Simulation summary

We ran r2SCAN meta-GGA on Be2B6O11 (P-1) and found that its calculated electronic band gap is 8.0 eV.

We ran HSE06 hybrid DFT on ZnScGaZrN4 (Pc) and found that its calculated electronic band gap is 3.9 eV.